First-principles data

Within r2SCAN, B_(Ge,Si) at the Ti5Si3(0001)/Si0.5Ge0.5(111) interface (1.88·10¹⁴ at./cm²) (remark: another sort of site lies lower; the contact is strongly strained; an idealized interface; this method failed its lab check) is found to have an energy change on moving the impurity from the main interface site to the Ge site in the bulk of Si0.5Ge0.5 of 1.43 eV, an energy change on moving the impurity from the main interface site to the Si site in the bulk of Si0.5Ge0.5 of 1.33 eV, a relative energy (Si-site substitution in the 6th Si0.5Ge0.5 atomic layer vs. main interfacial site) of 1.15 eV, an energy on the Si site in the third Si0.5Ge0.5 atomic layer relative to the main interface site of 0.80 eV, a relative energy (Si site in the 2nd atomic layer of Si0.5Ge0.5 vs. main interface site) of 0.31 eV and an E(Ge site, 1st atomic layer of Si0.5Ge0.5) − E(main interface site) of 0.57 eV. antimony replacing silicon at the interface between PtSi(001) and Si(001) (0.84·10¹⁴ at./cm²) was studied in HSE06 (remark: an idealized interface; the same calculation in r2SCAN failed its lab check), where its energy on the substitutional site in the interior of Si relative to the main interface site equals 1.16 eV, its energy at the substitutional site in the third Si atomic layer relative to the main interface site equals 0.35 eV, its energy with respect to the main interfacial site when replacing Si in the first atomic layer of silicon equals 0.00 eV and its energy change on moving the impurity from the main interface site to the Si site in the bulk of PtSi equals 1.80 eV. B in place of Ge or Si at the interface of Si0.75Ge0.25 on Si(001) (1.69×10¹⁴ per cm²) was studied in r2SCAN (remark: the alloy is an ordered stand-in), where its energy change on moving the impurity from the main interface site to the Si site in the bulk of Si0.75Ge0.25 equals -0.02 eV. In in place of Si at the interface of SiO2 on Si(111), abrupt model (1.95×10¹⁴ per cm²) was studied in r2SCAN (remark: energies inside the insulator are largely the cost of charging the slab; an idealized interface; this method failed its lab check), where its energy on the substitutional site in the interior of Si relative to the main interface site equals 0.43 eV, its substitutional dopant energy in the sixth silicon atomic layer from the interface, referenced to the primary interface site equals 0.34 eV, its energy at the substitutional site in the third Si atomic layer relative to the main interface site equals 0.00 eV, its energy at the substitutional site in the second Si atomic layer relative to the main interface site equals 0.21 eV, its energy with respect to the main interfacial site when replacing Si in the first atomic layer of silicon equals 0.65 eV and its energy change on moving the impurity from the main interface site to the Si site in the bulk of SiO2 equals 5.97 eV. Within r2SCAN, zinc replacing germanium or silicon at the interface between the Ge layer and the Si0.25Ge0.75(001) substrate (1.59·10¹⁴ at./cm²) (remark: the alloy is an ordered stand-in) is found to have an energy change on moving the impurity from the main interface site to the Ge site in the bulk of Si0.25Ge0.75 of 0.19 eV, an energy change on moving the impurity from the main interface site to the Si site in the bulk of Si0.25Ge0.75 of 0.16 eV, a relative energy (Si-site substitution in the 6th Si0.25Ge0.75 atomic layer vs. main interfacial site) of 0.16 eV, an energy on the Si site in the third Si0.25Ge0.75 atomic layer relative to the main interface site of 0.14 eV, a relative energy (Si site in the 2nd atomic layer of Si0.25Ge0.75 vs. main interface site) of 0.12 eV and an E(Ge site, 1st atomic layer of Si0.25Ge0.75) − E(main interface site) of 0.12 eV. interfacial Zn occupying the Ga site at the Pt(311)/GaN(10-10) contact (2.02·10¹⁴ at./cm²) was studied in HSE06 (remark: this method puts another site lower; an idealized interface; the same calculation in r2SCAN failed its lab check on Si and Ge), where its energy change on moving the impurity from the main interface site to the Ga site in the bulk of GaN equals 1.60 eV, its energy on the Ga site in the third GaN atomic layer relative to the main interface site equals 0.87 eV and its E(Ga site, 1st atomic layer of GaN) − E(main interface site) equals -0.06 eV. O interstitial at the C49-TiSi2(010)/Si(001) interface (1.69·10¹⁴ at./cm²) was studied in HSE06 (remark: another sort of site lies lower; the contact is strongly strained; an idealized interface; the same calculation in r2SCAN failed its lab check), where its relative energy of an interstitial in bulk silicon (main interface site as zero) equals 0.84 eV, its relative energy of the interface interstitial (main interface site as zero) equals 0.00 eV and its relative energy of the interstitial in the interior of C49-TiSi2, with the main interface site as zero equals 3.28 eV. Within HSE06, a substitutional N impurity (Ge or Si site) at the Si0.75Ge0.25-on-Si(001) interface (1.69·10¹⁴ at./cm²) (remark: another sort of site lies lower; the alloy is an ordered stand-in; a nearly equal site gives another shift) is found to have an energy on the substitutional site in the interior of Si relative to the main interface site of 0.14 eV, a relative energy of the interface interstitial (main interface site as zero) of -0.36 eV, a relative energy (Ge site in the 2nd atomic layer of Si0.75Ge0.25 vs. main interface site) of 0.04 eV, a relative energy (Si site in the 2nd atomic layer of Si0.75Ge0.25 vs. main interface site) of 0.00 eV and an energy change on moving the impurity from the main interface site to the Ge site in the bulk of Si0.75Ge0.25 of 0.02 eV. Sb in place of P at the interface of Au(001) on InP(001) (1.43×10¹⁴ per cm²) was studied in HSE06 (remark: an idealized interface; the same calculation in r2SCAN failed its lab check on Si and Ge), where its energy change on moving the impurity from the main interface site to the P site in the bulk of InP equals 0.20 eV, its ΔE vs. main interface site (P site, InP atomic layer 4) equals 0.17 eV and its relative energy (P site in the 2nd atomic layer of InP vs. main interface site) equals 0.00 eV. Within HSE06, P in place of N at the interface of AlN on GaN(0001) (2.85×10¹⁴ per cm²) is found to have an energy change on moving the impurity from the main interface site to the N site in the bulk of GaN of 0.00 eV, a ΔE vs. main interface site (N site, GaN atomic layer 4) of 0.00 eV, a relative energy (N site in the 2nd atomic layer of GaN vs. main interface site) of 0.00 eV and an energy change on moving the impurity from the main interface site to the N site in the bulk of AlN of 1.36 eV. silver contact on GaAs, Ag(110)/GaAs(110), with oxygen on the arsenic site at the interface (2.2·10¹⁴ at./cm²) was studied in r2SCAN (remark: an idealized interface; this method failed its lab check on Si and Ge), where its energy change on moving the impurity from the main interface site to the As site in the bulk of GaAs equals 1.36 eV, its relative energy for As-site substitution in the 5th GaAs atomic layer (main interface site taken as zero) equals 1.29 eV, its relative energy (As site in the 2nd atomic layer of GaAs vs. main interface site) equals 0.51 eV and its E(As site, 1st atomic layer of GaAs) − E(main interface site) equals 0.00 eV. Within r2SCAN, C in place of Si at the interface of SiO2 on Si(001), graded model (1.69×10¹⁴ per cm²) (remark: energies inside the oxide are probably several eV too high; an idealized interface; this method failed its lab check) is found to have an energy change on moving the impurity from the main interface site to the O site in the bulk of SiO2 of 2.59 eV.